DFT results

AlCu₂InS₃Se [No. 1] / r2SCAN / highest phonon frequency ω_max 447 1/cm / highest Γ-point LO phonon wavenumber 447 1/cm / phonon band centre 205 1/cm / Debye temperature θD from the average phonon frequency 393 K / largest phonon DOS gap 43 1/cm / zero-point energy 38.1 meV per atom
cobalt rhodite (CoRh₂O₄) [No. 227] / r2SCAN+U / mean on-site interatomic force constant (IFC) for Co 166 N/m / mean on-site interatomic force constant (IFC) for Rh 510 N/m / mean on-site interatomic force constant (IFC) for O 240 N/m